{"formula": "oxygen vacancy in amorphous indium–gallium–zinc oxide (In:Ga:Zn atomic ratio 3:2:1)", "case": "simulation cell of 174 atoms, sample ID 5, Fermi level at the conduction band bottom, energies vs. ½O₂", "xc": "DFT-HSE06", "remark": "a learned potential made the glass; not checked against measurements", "formation plus migration energy for long-range diffusion, from the lowest-energy site, charge state +2 [eV]": 3.49}
{"formula": "removal of one hydrogen atom from an isolated CHI molecule to leave CI", "xc": "PBE0-D3(BJ)//ωB97X-D3(BJ)", "remark": "not checked against measurements; a ground state's spin is unsure", "bond dissociation energy at 0 K [eV]": 3.35}
{"formula": "La3Ga", "sg": "Pm-3m", "case": "r2SCAN structure", "xc": "r2SCAN with spin–orbit coupling + Boltzmann transport with a constant mean free path", "remark": "the same calculation in r2SCAN missed its lab check; the lattice has imaginary phonons at 295 K in one or more functionals", "low-field ordinary Hall constant at 295 K (positive if hole-like) [×10⁻¹⁰ m³/C]": -1.53}
{"formula": "zinc-blende BP", "sg": "F-43m", "case": "Y on B's site", "xc": "r2SCAN with HSE06 band edges", "zero-phonon energy for electron capture at a centre of charge +1 [eV]": 1.01, "Franck-Condon shift dFC for capture of an electron by a center of charge +1 [eV]": 0.15, "mean phonon energy ħω for electron capture at q = +1 [meV]": 53, "lower-bound estimate of the Huang–Rhys parameter S for electron trapping in charge state +1": 2.9, "classical electron capture barrier for charge state +1 [eV]": 1.19, "emission linewidth at room temperature for electron capture by the +1 charge state [eV]": 0.24}
{"formula": "hydroxylated m-HfO₂(001) slab with 7.6 bridge-bonded OH per nm² of surface", "case": "Hf atom (in C9H24HfN3; bonded to 3 N, and to 3 O of the surface) of the adsorbed product of the step O-H* + Hf(NEtMe)4 → O-Hf(NEtMe)3* + HNEtMe, surface concentration Γ = 0.95 nm⁻²", "xc": "PBEsol ΔSCF on r2SCAN+rVV10 geometries", "remark": "its lab check passed, but had no case like this; the product may have lower forms; less sure for a transition metal in a compound", "Hf 4f7/2 chemical shift referenced to the substrate's own Hf 4f7/2 line [eV]": -0.72}
{"formula": "a-Al₂O₃ (7.2 OH/nm²)", "case": "reaction O-H* + MoOCl4 → O-MoOCl3* + HCl at a full inhibitor layer of ethanol (bound by EtOH + OH* → C2H5O* + H2O; 5.4 per nm²), simulation cell cross-section 1.11 nm²", "xc": "HSE06-D3(BJ)//r2SCAN+rVV10", "remark": "not checked against measurements; one patch of a glass that a learned potential made; the separated products may be too high; the slab has a lower form", "E(separated products) − E(separated reactants) [eV]": -0.55}
{"formula": "borosilicate glass (Si₃₀B₈O₇₂ model, Si:B = 15:4)", "case": "one Ar atom, at the bottleneck of one simulation cell, within a ring of 8 Si and 8 O, centered 2.04 Å from the nearest atom of the unperturbed glass, shortest contact Ar···O 2.73 Å", "xc": "r2SCAN+rVV10", "remark": "the glass is a bond-switching model", "hop distance over the barrier [angstrom]": 6.2, "Δr_max of the glass atoms (initial to final state of the jump) [angstrom]": 0.5, "ETS − E(shallower site) for that single hop at coarser settings [eV]": 0.74, "diffusion barrier of that individual hop from its more stable site, with coarser settings [eV]": 1.15}
{"formula": "O vacancy near the interface of amorphous Al₂O₃ on cubic bixbyite In₂O₃(001)", "case": "4.7 Å into the bixbyite In2O3 from interface 1, at a site bonded to 4 In", "xc": "DFT-HSE06", "remark": "one site in one model", "net spin magnetic moment in charge state +2 [μB]": 0.00, "minimum In–In distance across the vacancy (q = +2) [angstrom]": 3.58}